DFT results

MACE-MPA-0 (machine-learned potential) run on HfZrNbN₃ (space group P3m1, no. 156), (112̄0) surface, film 4.8 angstroms in thickness finished: surface energy = 2.4 J/m²